Computed values

Within r²SCAN, TaCu$_3$ in P$\bar{6}$m2 is found to have an atomic volume of 14 Å³/atom.